Q: What does DD-RSH-CAM give for a substitutional Ba impurity at the Hf site (Ba(Hf)) in ordered Hf0.5Zr0.5O2 (space group P21) (alloy with ordered site occupancies)?
A: The transition level above valence band (0/-2) is 2.29 eV and the transition level below conduction band (0/-2) is 4.43 eV.

Q: What does HSE06 give for N on O's site next to S on O's site in wurtzite ZnO (space group P63mc) (in its lowest form at each charge) (remark: its two charges lie on unlike sites or axes; not checked against measurements)?
A: The transition level above valence band (0/-1) is 1.67 eV, the pressure coefficient of the transition level's height above the valence band (0/-1) is 0 meV/GPa and the pressure coefficient of the transition level's depth below the conduction band (0/-1) is 16 meV/GPa.

Task: estimate the HISS result for a substitutional Pt impurity at the In site (Pt(In)) in indium phosphide InP (total magnetic moment 2 μB for q = +1 and 3 μB for q = 0) (remark: the spin is unsure; this method missed its lab check).
Answer: transition level above valence band (+1/0) 0.30 eV and transition level below conduction band (+1/0) 1.43 eV

Task: estimate the r2SCAN result for a pair made of a substitutional C impurity at the As site and a vacancy on the As sublattice (C(As)–V(As)) in gallium arsenide GaAs (total magnetic moment 1 μB for q = -1 and 0 μB for q = -2) (remark: one charge is never the lowest (negative U); the pair isn't bound at some charges; this method missed its lab check).
Answer: transition level above valence band (-1/-2) 0.93 eV and transition level below conduction band (-1/-2) 0.03 eV